- Ag₆ZnSn₂ (space group #71), (110) slab, t_film = 5.7 Å: DFT (r2SCAN) (remark: doubtful) density of states within about 0.2 eV of the Fermi energy 0.369 states/eV per atom